* Co1 Fe1 Si2 Sr1 (#119): rSCAN (remark: doubtful: it includes the strain energy of another functional's geometry) formation energy -0.35 eV per atom
* Al1 Cd1 In1 O4 (#74): HSE formation energy -1.98 eV per atom
* La1 Ni1 Si1 Zn1 (#160): PET-OMat-S (machine-learned potential) formation energy -0.51 eV per atom
* Ag1 Cu4 Hf1 (#216): r2SCAN-L formation energy -0.13 eV per atom
* TiV2TaSi4 (Pmm2): vdW-DF2 formation energy -0.05 eV per atom
* Lu1 N2 Ta1 (#194): PET-MAD-S 1.6 (machine-learned potential) formation energy -1.78 eV per atom
* MgCdHgTe3 (P3m1): GGA-PBEsol formation energy -0.44 eV per atom
* LiNbO3-type magnesium metastannate: LDA formation energy -2.44 eV per atom
* Cu3NbSeTe3 (R3m): GGA-PBEsol formation energy -0.31 eV per atom
* magnesium silicon arsenide (MgSiAs2) (#33): HSE formation energy -0.40 eV per atom
* Hg1 Mn3 S2 Te2 (#8): GGA-PBEsol formation energy -0.22 eV per atom
* Co1 Ir1 Ta10 (#12): SCAN+rVV10 (remark: doubtful: it includes the strain energy of another functional's geometry) formation energy -0.18 eV per atom
* Cu1 Ir1 Mg1 Sc1 (#216): GGA-PBEsol formation energy -0.47 eV per atom
* Pb1 Se1 Sn1 Te1 (#5): r²SCAN formation energy -0.44 eV per atom
* Al7 As3 P2 Sb2 (#160): r²SCAN formation energy -0.51 eV per atom
* ordered Zr0.25Ti0.75C (#221): PET-OMAD-S (machine-learned potential) formation energy -0.85 eV per atom